crystal; system; functional; remark; solute segregation energy, referenced to a substitutional site in bulk Al3Sc (negative values favour segregation) [eV]
Al-site Mn at the [001] symmetric tilt Σ5 (310) boundary in the L1₂ intermetallic Al3Sc; solute swapped for an Al atom 2.5 Å from the plane of the boundary, one per 1.06 nm² of boundary area; r²SCAN; not checked against measurements; -0.61